First-principles data

Formula, Symmetry, Case, Theory, Remark, Result
"GaMe3 adsorbed on GaAs(110), with one OH on each top Ga and one H on each top As", -, "coverage 0.74 per nm², intact", rev-vdW-DF2//r2SCAN+rVV10, "not checked against measurements; the surface is metastable, as it has a lower form; at best metastable, as a reacted form is lower in r2SCAN+rVV10", adsorption energy E_ads (negative = exothermic) -0.92 eV
Ru (elemental ruthenium), #225, "under a constant hydrostatic pressure of 4 GPa, in tension along [111], other stresses relaxed, stress and strain counted from the hydrostatic state", r²SCAN, -, transverse strain perpendicular to the loading direction and to [1-10] at 1% tensile strain -0.2 %; transverse strain perpendicular to the loading direction and to [1-10] at 2.5% tensile strain -0.4 %
H2 adsorbed on Al/Ir-terminated IrAl(110) precovered with 3.9 Al per nm², -, 1.02 nm² cell, optB88-vdW//rev-vdW-DF2, the same calculation in rev-vdW-DF2 missed its lab check on clean surfaces, E_ads (negative if bound) -0.08 eV
Ru2Al3, I4/mmm, "free-standing 1.21 nm diameter [110] nanowire, 37 atoms per repeat, as Al22Ru15, 300 K, current along the wire", PBEsol on rescaled r2SCAN geometries, not checked against measurements; functionals differ widely on its moments, conductance in the ballistic limit (Fermi energy shifted by -0.2 eV) 5.48 G₀; conductance in the ballistic limit (Fermi energy shifted by -0.1 eV) 5.49 G₀; conductance in the ballistic limit (Fermi energy shifted by +0.1 eV) 6.08 G₀; conductance in the ballistic limit (Fermi energy shifted by +0.2 eV) 6.51 G₀
"Zn-doped GaP (F-43m, 3.9×10²⁰ cm⁻³, 1.56% of Ga sites substituted)", -, "periodic array of neutral dopants, at the undoped r2SCAN lattice, no spin-orbit coupling", TASK on r2SCAN geometries, not checked against measurements, position of the L conduction-band minimum relative to Ec before doping 0.232 eV; conduction valley shift (EL − Ec)_doped − (EL − Ec)_undoped -0.003 eV; undoped-host Γ-valley offset EΓ − Ec 0.797 eV; shift of the Γ-point conduction band valley relative to EC after doping -0.017 eV
RP-phase Ba₄Hf₃O₁₀, -, "(001) film at -2% biaxial strain, space group Cmce, the ideal Ruddlesden-Popper cell's axes a ≤ b", LDA, not checked against measurements, a 4.043 Å; cell parameter along the b axis 4.043 Å; unit-cell edge length c 30.166 Å; volume per formula unit 246.52 Å3; average bond angle at the anions bridging octahedra 170.4 degrees
the reaction AlH2(N(CH3)2)* → AlH(N(CH3)2)* + H* on Al-terminated D023-ZrAl3(110), -, -, rev-vdW-DF2, this method missed its lab check, forward activation barrier from the adsorbed reactant 0.27 eV; ETS relative to the gas-phase reactant -2.25 eV
"Si,Ce:HfO₂, orthorhombic Pbcn, 6.25% Si + 6.25% Ce on cation sites", -, "stress-free, one quasi-random Hf28Si2Ce2O64 cell", r2SCAN+rVV10, -, effective coordination number around O 2.7; average bond length of O 2.050 Å
adsorbate-free W (110) facet, -, "C atom (bonded to H, 2 C and Ru; one of 2 alike) of intact adsorbed tricarbonyl(1,3-cyclohexadiene)ruthenium, coverage 0.88 per nm²", PBEsol ΔSCF on r2SCAN+rVV10 geometries, "its lab check passed, but had no case like this; partly dissociated, with a bond stretched by over 18%", "C 1s binding energy (referenced to the Fermi level, calibrated to one measured line) 284.30 eV"
bare monoclinic ZrO2(-111), -, "C atom (in C2H6N; bonded to 3 H and N; C-N 1.44 Å; one of 3 alike) of the adsorbed product of the step Hf(NMe2)3* → Hf(NMe2)2* + NMe2* (earlier: Hf(NMe2)4 dissociates at its bond to NMe2), coverage 0.75 per nm²", r2SCAN+rVV10, the product may have lower forms, smallest bonded C–H distance 1.09 Å; maximum C–H bond length 1.10 Å; height h above the top non-H atom of the adsorbate-free slab 2.1 Å
HfZrO₄ (hafnium zirconate), #7, "Nᵢ defect, net spin 1 μB at charge +4 and 0 μB at charge +3, in a metastable form at charge +3", DD-r2SCAN, one charge is never the lowest (negative U); an unsure charge correction; the host also self-traps holes; such values missed their lab check, "vertical valence-band-to-defect transition energy, initial charge +4 2.99 eV"
van der Waals bilayer of WSSe in AbA BcB registry with the Se sides of its two Se-W-S layers facing each other, -, "at +2% biaxial strain, sites lettered from the bottom, anions in capitals", LDA, not checked against measurements, valence-band maximum (VBM) vs. vacuum above the slab -5.758 eV; conduction band edge Ec relative to the vacuum level on the upper side -4.561 eV
"Rh(111) surface, no adsorbates or surface termination groups", -, "reaction BH3 → BH2* + H* (dissociative adsorption), 0.99 nm² cell", rev-vdW-DF2//r2SCAN+rVV10, not checked against measurements; its electronic state is in doubt; r2SCAN+rVV10's magnetism here may be an artefact, ΔE_ads before reaction (negative if bound) -2.63 eV
a-InZnO (In:Zn = 1:3), -, "O atom (neighbours Zn at 1.95 Å (which has 4 O), In at 2.09 Å (5 O), In at 2.16 Å (6 O), In at 2.32 Å (6 O)), defect-free, quenched sample 7, 1 eV broadening, energy scale calibrated to ZnO's measured peak", LAK with a full core hole on r2SCAN geometries, not checked against measurements; a learned potential made the glass, "O K-edge XANES peak height (absolute cross section, peak 1 of 3) 0.79 Mb; oxygen K-edge photoabsorption cross section at peak 2 of 3 0.70 Mb; O K-edge XAS peak height (absolute cross section, 3rd of 3 peaks) 0.80 Mb"
HfSiO4, I41/amd, "Fe migration by the interstitial mechanism, path: the lowest for long-range travel along one line, charge 0", HSE06, the supercell may bias an open shell's anisotropy; not checked against measurements, "rate of change of the diffusion barrier with equibiaxial tensile strain in the (001) plane -40 meV/%; minimum strain derivative of the migration barrier over orientations, uniaxial stress along [100] (tensile strain positive) -28 meV/%; highest change in migration barrier per unit tensile strain over all orientations, uniaxial stress along [100] -10 meV/%"
perovskite BaTiO3 with 2 La for Ba and 2 Sc for Ti in 8 formula units, -, "one quasi-random cell, stress-free, space group Cm, pseudocubic axes a ≤ b ≤ c, single domain at 0 K and fixed strain", r2SCAN+rVV10 with PBEsol's Born charges and ε∞, "this method missed its lab check; the cell is polar, so this may be a frozen ferroelectric's response", lowest principal static dielectric constant 35.7; intermediate principal static dielectric constant 56.9; max. principal static k-value 70.4
Ti_i in amorphous Si₄O₅N₂, -, Fermi level at mid-gap, DD-PBE0 on r2SCAN geometries, not checked against measurements; a learned potential made the glass; no lower charge was tried, energetically favored charge state 1 e
a shorted capacitor of wurtzite Al0.67Sc0.33N (0001) between Mo(110) electrodes, -, "8 cation planes thick, ordered alloy with zigzag chains of the rarer cation, bcc Mo strained to fit the film, abrupt single-domain model, with 1/3 H added for each outermost cation at its top interface", TASK on r2SCAN+rVV10 geometries, not checked against measurements, "average electron barrier of the two contacts, poled up minus poled down -0.03 eV"
the aqueous cleavage of the Ti-O bond of Ti(OH)F2-OTi(OH)3 (a cluster model of TiO2) by H3PO4, -, "3 further explicit waters, etchant at 1 mol/L, an alternative to the lowest path found, a path on which the metal first binds the new group", LC-ωPBE-D3(BJ)/SMD//B3LYP-D4, "this method missed its lab check; the metal has fewer neighbors than in many solids, so may react far more easily than its film; the metal may hold too few waters; ωB97M-V's barriers on metals are below measured ones; forms with a further bridge, which can be much lower, were left out", "ΔG‡(25 °C, largest rise from reactants or any earlier minimum) 57.6 kJ mol⁻¹"
gaseous C(OH), -, name: hydroxocarbon, binary-encounter-Bethe (BEB) theory on G0W0 levels//ωB97X-D3(BJ), not checked against measurements, Maxwell-averaged electron ionisation rate coefficient ⟨σv⟩ at Te = 2 eV 1.4e-16 m³/s; Maxwell-averaged electron ionisation rate coefficient ⟨σv⟩ at Te = 3 eV 9.1e-16 m³/s; Maxwell-averaged electron ionisation rate coefficient ⟨σv⟩ at Te = 5 eV 5.1e-15 m³/s; Maxwell-averaged electron ionisation rate coefficient ⟨σv⟩ at Te = 10 eV 2.5e-14 m³/s
MgF₂ surface with (110) orientation, -, "top Mg atom (originally bonded to 5 F) carrying 2 Me2amd (the surface has 2 F fewer; Me2amd = N,N'-dimethylacetamidinate), 1.58 nm² cell", r2SCAN+rVV10, a state may be metastable; crowded by its periodic images, q_Bader(Mg) 1.78 e; total net charge on the ligands (Bader) -1.68 e; displacement of the Mg atom toward the vacuum 0.50 Å; shortest Mg–surface bond length 1.99 Å; number of bonds still linking the Mg atom to the surface 5
SiFI₂ on the Si/Ti-terminated (0001) surface of Ti₅Si₃, -, -, optB88-vdW//rev-vdW-DF2, the same calculation in rev-vdW-DF2 missed its lab check; the program warned about an electronic state, "formation energy (gas-phase reference states: HF, SiH₄, HI, H₂) -5.43 eV"
(0001) surface of β-Si₃N₄ with NH₂ and NH coverages of 6.0 and 6.0 nm⁻², -, "Zr atom (in a molecule with no bond to the surface; bonded to 4 N) of intact adsorbed Zr(NMe2)4, coverage 0.67 per nm²", r2SCAN ΔSCF on r2SCAN+rVV10 geometries, "its lab check passed, but had no case like this; its calibration, in a metal, may not carry over; less sure for a transition metal in a compound", "Zr 3d5/2 BE (vs. E_vac of the adsorbate-free surface, one-point calibration to experiment) 184.62 eV"
amorphous In-Ga-Zn oxide (In:Ga:Zn = 2:1:3), -, "O atom (bonded to 2 In and 1 Ga; 2.72 Å from the defect) at interstitial H (charge -1; as a hydroxyl; nearest metals In at 2.3 Å, In at 2.5 Å, Zn at 2.5 Å, Zn at 2.6 Å and Zn at 2.7 Å)", LAK on r2SCAN geometries, "such values missed their lab check; a learned potential made the glass; metals trap two of the electrons, and in HSE06 such forms are almost never as stable as charge +1", ¹⁷O QCC (C_Q) 4.08 MHz